Computed values

## Y3Ni4Si4 (Immm, #71)
MACE-MPA-0 (machine-learned potential) results
lowest optical phonon at the zone centre (negative if imaginary): 80.66 cm⁻¹